Computed values

* La2LuNbO7 (Ama2): r²SCAN (remark: doubtful: the cell and its end members may not have kept one structure) mixing energy relative to La₃NbO₇ and Lu₃NbO₇ in the Cmcm structure -18.69 meV per atom